Relaxed structures from a DFT study of Cl substituting for Ni at the coincidence interface of Si-terminated NiSi2(111) with Ta-terminated WC-type TaN(0001)

They can include metastable forms and reference structures, such as a clean host or a free molecule. Learned potentials proposed many of the starting structures, and made any amorphous part.

A slab (ClN36Ni34Si70Ta48), relaxed in r2SCAN with the first 45 atoms held:
189
Lattice="9.52 3.2978 0 -7.616 6.5957 0 0 0 37.73" pbc="T T F"
N -1.901 5.497 13.609
N 4.792 1.668 13.718
N -0.963 2.733 13.705
N 0.956 4.913 13.718
N -4.764 6.067 13.705
N 5.685 6.612 13.718
N 0.023 7.691 13.705
N 0.003 0 13.788
N 1.926 2.192 13.76
N 6.664 3.868 13.76
N 3.811 4.398 13.818
N 2.843 7.133 13.76
Ta -2.244 3.912 15.079
Ta -0.357 5.992 15.079
Ta -3.102 6.586 15.079
Ta 6.405 2.235 15.177
Ta 0.641 3.232 15.177
Ta 4.386 7.726 15.177
Ta -1.255 1.158 15.26
Ta 3.573 2.709 15.299
Ta 5.392 5.036 15.299
Ta 2.468 5.448 15.299
Ta -5.982 7.107 15.26
Ta 1.534 8.226 15.26
Si 0.003 0 17.331
Si 5.538 3.339 17.341
Si 2.03 3.431 17.341
Si 3.864 6.423 17.341
Si -1.952 3.1 17.37
Si -3.952 6.74 17.37
Si 0.2 6.652 17.37
Ni -1.901 5.497 17.716
Ni 0.037 2.179 18.001
Ni -5.744 5.477 18.001
Ni 0.003 8.835 18.001
Ni 3.757 2.242 18.319
Ni 5.705 5.429 18.319
Ni 1.97 5.522 18.319
Si -3.797 4.417 18.76
Si -0.018 4.395 18.76
Si -1.888 7.679 18.76
Si 1.878 1.1 18.882
Si 7.633 4.373 18.882
Si 1.921 7.72 18.882
Si 3.811 4.398 19.055
Ta 1.588 0.552 6.509
Ta -1.267 1.099 6.509
Ta 6.35 2.201 6.506
Ta 3.493 2.751 6.511
Ta 0.638 3.298 6.506
Ta -2.22 3.847 6.499
Ta -5.076 4.398 6.506
Ta 5.396 4.947 6.511
Ta 2.543 5.497 6.511
Ta -0.313 6.048 6.499
Ta -3.172 6.598 6.499
Ta 1.59 8.246 6.509
N 0.003 0.001 7.983
N 4.762 1.654 7.977
N 1.908 2.2 7.982
N -0.948 2.747 7.976
N 6.666 3.85 7.982
N 3.811 4.398 7.986
N 0.958 4.946 7.977
N -1.901 5.498 7.968
N -4.76 6.048 7.976
N 5.712 6.595 7.977
N 2.858 7.145 7.982
N 0.004 7.698 7.976
Ta 1.588 0.551 9.402
Ta -1.267 1.099 9.402
Ta 6.35 2.202 9.396
Ta 3.494 2.751 9.406
Ta 0.639 3.297 9.396
Ta -2.22 3.847 9.383
Ta -5.077 4.398 9.396
Ta 5.395 4.947 9.406
Ta 2.543 5.496 9.406
Ta -0.312 6.047 9.383
Ta -3.172 6.599 9.383
Ta 1.59 8.246 9.402
N 4.764 1.659 10.845
N -0.948 2.742 10.842
N 0.963 4.942 10.845
N -1.901 5.497 10.819
N -4.764 6.049 10.843
N 5.706 6.593 10.845
N 0.008 7.701 10.842
N 0.003 0.001 10.862
N 1.912 2.198 10.858
N 6.666 3.854 10.858
N 3.811 4.398 10.869
N 2.855 7.143 10.858
Ta 1.588 0.554 12.315
Ta 6.357 2.21 12.296
Ta 3.499 2.755 12.328
Ta 0.643 3.287 12.296
Ta -2.226 3.841 12.256
Ta 8.251 4.394 12.315
Ta 5.39 4.95 12.328
Ta 2.543 5.489 12.328
Ta -0.304 6.044 12.256
Ta -3.173 6.607 12.256
Ta 4.433 7.697 12.296
Ta 1.593 8.245 12.315
Si -1.899 5.5 20.216
Si 0.003 2.197 20.357
Si -5.71 5.5 20.358
Si 0.007 8.796 20.357
Si 3.806 2.223 20.545
Si 1.931 5.493 20.545
Si 5.702 5.478 20.544
Ni -3.796 4.44 21.145
Ni 1.877 1.081 21.217
Ni -0.036 4.382 21.15
Ni 7.654 4.379 21.22
Ni -1.865 7.672 21.153
Ni 1.905 7.732 21.221
Ni 3.812 4.398 21.384
Si -1.916 3.301 21.966
Si 1.876 3.289 21.994
Si 5.741 3.278 22.002
Si -7.61 6.596 22.03
Si -3.792 6.608 21.964
Si 0.008 6.58 21.971
Si 3.821 6.63 21.993
Si 1.9 1.089 23.545
Si -3.797 4.424 23.501
Si -0.019 4.39 23.506
Si 7.643 4.393 23.55
Si -1.88 7.687 23.51
Si 3.814 4.402 23.639
Si 1.901 7.711 23.551
Ni -1.918 3.299 24.307
Ni 1.879 3.292 24.322
Ni 5.74 3.291 24.337
Ni -3.792 6.613 24.302
Ni 0.005 6.577 24.318
Ni 3.819 6.631 24.319
Ni -7.602 6.595 24.365
Si -0.016 2.202 25.106
Si 3.809 2.204 25.095
Si -5.689 5.512 25.121
Si -1.912 5.493 25.107
Si 1.913 5.501 25.096
Si 5.709 5.509 25.111
Si 0.012 8.782 25.11
Si -1.907 3.304 26.647
Si -3.804 6.599 26.644
Si 1.898 3.299 26.657
Si 5.722 3.309 26.673
Si -7.605 6.595 26.678
Si -0.011 6.588 26.66
Si 3.815 6.614 26.655
Ni 0 2.2 27.416
Ni 3.808 2.207 27.412
Ni -5.691 5.5 27.447
Ni -1.928 5.488 27.449
Ni 1.904 5.505 27.411
Ni 0.006 8.789 27.422
Ni 5.71 5.526 27.452
Si 1.903 1.105 28.201
Si -0.002 4.402 28.19
Si 3.806 4.397 28.199
Si 7.612 4.4 28.191
Si -1.904 7.697 28.199
Si 1.915 7.705 28.203
Si -3.821 4.41 28.355
Si 0.025 2.178 29.792
Si 3.831 2.179 29.799
Si -5.584 5.438 29.846
Si 1.931 5.508 29.792
Si 0.016 8.785 29.781
Si -2.007 5.428 29.859
Si 5.709 5.62 29.86
Ni 0.012 4.389 30.449
Ni 1.927 1.085 30.477
Ni 3.825 4.395 30.474
Ni 7.604 4.401 30.451
Ni -1.881 7.66 30.474
Ni 1.941 7.715 30.479
Si -0.016 0.024 31.199
Si -1.912 3.308 31.172
Si 1.908 3.297 31.21
Si 5.724 3.272 31.185
Si -3.807 6.556 31.239
Si 0.041 6.588 31.184
Si 3.854 6.62 31.224
Cl -2.27 3.524 33.199
